With SevenNet-0+D3(BJ) (machine-learned potential), we obtain for Na₃As (sodium arsenide) (No. 225) (-1% uniaxial strain along [110]) a lowest optical phonon at the zone centre (negative if imaginary) of 88.99 cm⁻¹.
Calculations on SiSn (P63mc) with GFN1-xTB (tight binding) yield a lowest optical phonon at the zone centre (negative if imaginary) of 25.16 cm⁻¹.
Calculations on Sc4InN5 (I4/m) with PET-OMat-S+D3(BJ) (machine-learned potential) yield a lowest optical phonon at the zone centre (negative if imaginary) of 174.3 cm⁻¹.
With MACE-MPA-0 (machine-learned potential), we obtain for LaBiAl₂O₆ (lanthanum bismuth aluminum oxide) (No. 44) a lowest optical phonon at the zone centre (negative if imaginary) of -55.07 cm⁻¹.
With SevenNet-l3i5 (machine-learned potential), we obtain for WPt2Te6 (C2/m) a lowest optical phonon at the zone centre (negative if imaginary) of 32.57 cm⁻¹.
Calculations on ThRu₂Ge₂ (thorium ruthenium germanide) (No. 139) (+1.6% uniaxial strain along [110]) with PET-OMat-S (machine-learned potential) yield a lowest optical phonon at the zone centre (negative if imaginary) of 77.91 cm⁻¹.
With DFT-PBE, we obtain for KNaSbNbO₆ (No. 216) (-1.5% biaxial strain in the (110) plane) a lowest optical phonon at the zone centre (negative if imaginary) of -79.47 cm⁻¹, a mean electronic relative permittivity of 4.668 and a long-wavelength refractive index (mean over directions) of 2.161.
Calculations on intermetallic FePtPdNi (No. 25) with EAM (force field) yield a lowest optical phonon at the zone centre (negative if imaginary) of 67.84 cm⁻¹.
With DFT (LDA), we obtain for intermetallic Al₂PdAu (No. 225) a lowest optical phonon at the zone centre (negative if imaginary) of 89.04 cm⁻¹.
Calculations on BeTeO₄ (No. 82) with LAK yield a lowest optical phonon at the zone centre (negative if imaginary) of 156.8 cm⁻¹.
With PBE+D3(BJ), we obtain for WMoS4 (P-6m2) a lowest optical phonon at the zone centre (negative if imaginary) of 32.77 cm⁻¹, a mean electronic relative permittivity of 12.18 and a long-wavelength refractive index (mean over directions) of 3.489.
With MACE-MPA-0 (machine-learned potential), we obtain for ordered HfTa₁.₅Nb₀.₅C₃ (No. 6) a lowest optical phonon at the zone centre (negative if imaginary) of 101.4 cm⁻¹.
Calculations on Cs₂AgAsCl₆ (No. 123) with DFT-PBEsol yield a lowest optical phonon at the zone centre (negative if imaginary) of -79.76 cm⁻¹.
With DFT-PBEsol, we obtain for CsCd₄P₃ (cesium cadmium phosphide) (No. 166) a lowest optical phonon at the zone centre (negative if imaginary) of 37.13 cm⁻¹.
Calculations on TaW₂ZrS₈ (tantalum tungsten zirconium sulfide) (No. 25) with GFN1-xTB (tight binding) yield a lowest optical phonon at the zone centre (negative if imaginary) of 20.15 cm⁻¹.
Calculations on GaS (gallium sulfide) (No. 166) (-3% uniaxial strain along [1-100]) with PET-MAD-S 1.6+D3(BJ) (machine-learned potential) yield a lowest optical phonon at the zone centre (negative if imaginary) of 74.17 cm⁻¹.
Calculations on ordered CsCl₀.₅Br₀.₅ (No. 123) (+3.6% biaxial strain in the (001) plane, other dimensions held) with PBE+D3(BJ) yield a lowest optical phonon at the zone centre (negative if imaginary) of 26.34 cm⁻¹.
Calculations on ordered MoAs₀.₅P₀.₅ (No. 187) with MACE-MPA-0 (machine-learned potential) yield a lowest optical phonon at the zone centre (negative if imaginary) of 142.5 cm⁻¹.
Calculations on ZnTe (zinc telluride) (No. 181) with DFT (LDA) yield a lowest optical phonon at the zone centre (negative if imaginary) of 47.33 cm⁻¹.
Calculations on SrMgS₂ (strontium magnesium sulfide) (No. 166) with DFT-PBE yield a lowest optical phonon at the zone centre (negative if imaginary) of 128.7 cm⁻¹ and a mean electronic relative permittivity of 5.188.
With MACE-MPA-0 (machine-learned potential), we obtain for intermetallic PtCu₂ (No. 139) (remark: doubtful: it relaxed to a cell whose proportions differ from the given one's by over 8%) a lowest optical phonon at the zone centre (negative if imaginary) of 121.4 cm⁻¹.
With optB88-vdW, we obtain for chalcopyrite-type ZnSnSb₂ a lowest optical phonon at the zone centre (negative if imaginary) of 40.34 cm⁻¹.
Calculations on Mg2BiCl (R3m) with MACE-MPA-0 (machine-learned potential) yield a lowest optical phonon at the zone centre (negative if imaginary) of -49.41 cm⁻¹.
With PET-OMat-S (machine-learned potential), we obtain for intermetallic Fe₄CoNi (No. 6) a lowest optical phonon at the zone centre (negative if imaginary) of 106.0 cm⁻¹.
With SevenNet-0 (machine-learned potential), we obtain for Hf₃Si₃N₈ (No. 5) a lowest optical phonon at the zone centre (negative if imaginary) of 86.45 cm⁻¹.
Calculations on Ag₃SI (No. 146) with DFT-PBEsol yield a lowest optical phonon at the zone centre (negative if imaginary) of 48.88 cm⁻¹.
Calculations on intermetallic WMo₂ (No. 164) (+1.2% biaxial strain in the (0001) plane) with DFT-PBEsol yield a lowest optical phonon at the zone centre (negative if imaginary) of 170.8 cm⁻¹.
With PET-OMat-S+D3(BJ) (machine-learned potential), we obtain for 2H-WSe₂ (No. 194) a lowest optical phonon at the zone centre (negative if imaginary) of 22.07 cm⁻¹.
With PET-OMat-S (machine-learned potential), we obtain for Sc₂Ni₂SnTe (scandium nickel tin telluride) (No. 160) a lowest optical phonon at the zone centre (negative if imaginary) of 104.5 cm⁻¹.
Calculations on intermetallic WNi (No. 123) (+1.6% biaxial strain in the (001) plane, other dimensions held) with CHGNet 0.3.0 (machine-learned potential) yield a lowest optical phonon at the zone centre (negative if imaginary) of 127.1 cm⁻¹.
With DFT-PBE, we obtain for YAlP₂ (yttrium aluminum phosphide) (No. 156) a lowest optical phonon at the zone centre (negative if imaginary) of 60.15 cm⁻¹, a mean electronic relative permittivity of 8.623 and a long-wavelength refractive index (mean over directions) of 2.937.
With PET-OMat-S (machine-learned potential), we obtain for ScBN2 (P3m1) a lowest optical phonon at the zone centre (negative if imaginary) of -53.29 cm⁻¹.